Calculated properties

| Crystal | System | Theory | Remark | log₁₀[k(200 °C)/s⁻¹] | log₁₀[k(300 °C)/s⁻¹] | log₁₀[k(400 °C)/s⁻¹] |
|---|---|---|---|---|---|---|
| diffusion of subsurface H toward the Ir(111) surface | the most weakly bound atom of an adsorbed layer of 10.3 H atoms/nm² (6 per cell), with the others left on the surface, from its most stable site up to 2.15 Å deep to that on the surface, no tunneling | rev-vdW-DF2 + harmonic transition-state theory | not checked against measurements; metastable, as a structure with another adatom moved lies lower; a lower route may have been missed; the saddle leads to a state with another adatom moved | 12.8 | 12.9 | 12.9 |